Calculated properties

HSE06//r2SCAN+rVV10 predicts that the reaction HF(g) → HF(surface, split or whole) on fluorinated rutile GeO2(110), with 5.6 terminal F and 5.6 bridging F per nm², after adsorbing 1.9 HF per nm² (1.07 nm² cell) (remark: not checked against measurements; sensitive to the slab's thickness) has an average reaction energy from zero to this coverage of -0.22 eV and an interval-averaged reaction energy (coverage from 0.9/nm² to the current coverage) of -0.26 eV. r2SCAN+rVV10 gives the reaction Br(g) → Br(surface) on Br/Ag(111) with 10.4 Br atoms nm⁻² adsorbed on the originally clean surface (0.86 nm² cell) (remark: this method missed its lab check; a rebuilt layer, which a real surface needn't reach) an average reaction energy from zero to this coverage of -2.61 eV. r2SCAN+rVV10 gives the reaction 1/2 F2(g) → F(surface) on F-covered (0.6 per nm²) rearranged C54-TiSi₂(001), starting from the bare surface (1.57 nm² cell) (remark: not checked against measurements; a rebuilt layer, which a real surface needn't reach) an average reaction energy from zero to this coverage of -4.77 eV. rev-vdW-DF2//r2SCAN+rVV10 gives the reaction 1/2 S2(g) → S(surface) on initially bare Au(100), after adsorbing 17.8 S per nm² (1.34 nm² cell) (remark: r2SCAN+rVV10 missed its lab check; a rebuilt layer, which a real surface needn't reach) an average reaction energy from zero to this coverage of -0.85 eV and an interval-averaged reaction energy (coverage from 11.9/nm² to the current coverage) of -0.71 eV. r2SCAN+rVV10 gives the reaction 1/2 H2(g) → H(surface) on H-covered GaAs(110) at a coverage of 11.8 H atoms/nm², starting from the clean surface (1.35 nm² cell) (remark: this method missed its lab check on metals; a rebuilt layer, which a real surface needn't reach) an average reaction energy from zero to this coverage of -0.03 eV and an interval-averaged reaction energy (coverage from 8.9/nm² to the current coverage) of 0.42 eV. HSE06//r2SCAN+rVV10 predicts that the reaction F(g) → F(surface) on clean (2×2) adatom-reconstructed Si(111) surface, with rest atoms, after uptake of 7.8 F atoms/nm² (1.53 nm² cell) (remark: r2SCAN+rVV10 missed its lab check on metals; a rebuilt layer, which a real surface needn't reach) has an average reaction energy from zero to this coverage of -5.43 eV. RPBE//r2SCAN+rVV10 gives the reaction 1/2 H2(g) → H(surface) on initially bare NbN(100), after adsorbing 7.7 H per nm² (0.78 nm² cell) (remark: not checked against measurements; a rebuilt layer, which a real surface needn't reach) an average reaction energy from zero to this coverage of 0.03 eV and an interval-averaged reaction energy (coverage from 5.2/nm² to the current coverage) of -0.07 eV. RPBE//r2SCAN+rVV10 predicts that the reaction HCl(g) → HCl(surface, split or whole) on GaN(101̄0) with one NH₂ on each top Ga and one H on each top N, after adsorption of 6.1 HCl per nm² (0.99 nm² cell) (remark: not checked against measurements) has an average reaction energy from zero to this coverage of -0.90 eV and an interval-averaged reaction energy (coverage from 4.1/nm² to the current coverage) of -0.72 eV.